Computed values

formula & symmetry & case & measured & theory & result \\
\hline
tantalum tetratelluride & No. 15 & Sc dopant on a Ta site, sublattice concentration 1/6 & - & DFT-PBEsol & computed gap between the highest occupied and lowest unoccupied levels 0.000 eV \\
La2BiS & R-3m & - & - & BLYP & DOS near E$_F$ (about ±0.4 eV) 0.494 states/eV per atom \\
GaCd$_2$CuS$_4$ & No. 8 & - & - & DFT-PBEsol & atomic volume 21.3 Å3/atom \\
LiNbO3-type ReLiO$_3$ & - & (11$\bar{2}$0) surface plane, film thickness 5.1 Å & - & AM05 & DOS near E$_F$ (about ±0.2 eV) 0.376 states/eV per atom \\
MgPbSnS3 & P3m1 & - & - & DFT-r2SCAN & computed largest E$_g$ near the Fermi energy 0.366 eV; computed gap between the highest occupied and lowest unoccupied levels 0.366 eV \\
TiZr$_2$HfTe$_8$ & No. 10 & Sb dopant on a Te site (next to 1 Ti and 2 Zr), sublattice concentration 1/16 & - & rVV10 & substitutional energy 1.13 eV \\
Pt$_3$RhLa$_2$Si$_4$ & No. 115 & Ni dopant on a Si site (site 3 of 3), 25% Ni doping & - & DFT-r2SCAN & cell length a 4.221 Å; lattice constant c 10.09 Å; ⟨d$_{NN}$⟩ (dopant site, 5-fold coordination) 2.568 Å; ΔV/V (per-atom volumes) -0.472 % \\
Cu5Sn & Cmmm & (100) surface, 7.6 Å film & bulk Cu5Sn (phase not stated): band gap = 0 eV (metallic, no gap) & HSE03 & computed bandgap energy 0.00 eV \\